Calculations on ZnRe2 (space group I4/mmm) (in the unit cell of Re2Al) with PBE yield a theoretical E_gap of 0.00 eV.
With PBEsol, we obtain for Nb3MoO8 (space group Cmmm) a density of electronic states g(E) within roughly 0.4 eV on either side of the Fermi level of 0.463 states/eV per atom, a near-E_F spin polarization of 0.34 % and a maximum atom-resolved spin moment of 0.763 Bohr magnetons.
Calculations on Al3Cd6Eu2 (space group R-3c) with PBE+U yield a heat of formation of -0.21 eV/atom.
Calculations on Hf2LuNaO6 (space group Pmm2) with PBEsol (remark: doubtful) yield an orientationally averaged effective hole mass (harmonic average) of 1.633 m_e.
With revPBE, we obtain for GeV2C2Sn (space group P3m1) (remark: doubtful: it includes the strain energy of another functional's geometry) a heat of formation of 0.32 eV/atom.
Calculations on AsAlNSb (space group P3m1) with PBEsol (remark: doubtful: it includes the strain energy of another functional's geometry) yield a heat of formation of 0.37 eV/atom.
Calculations on Cd3B2Si3C2 (space group P-6m2) with PBE (remark: doubtful) yield a c-axis lattice parameter of 13.82 Å.
Calculations on Al6NiCoRu (space group P-3m1) (+2% (0001) biaxial strain) with PBEsol yield a density of electronic states g(E) within roughly 0.4 eV on either side of the Fermi level of 0.524 states/eV per atom, a strain energy of 6.855 meV/atom and an average in-plane stress (tensile positive) of 3.506 GPa.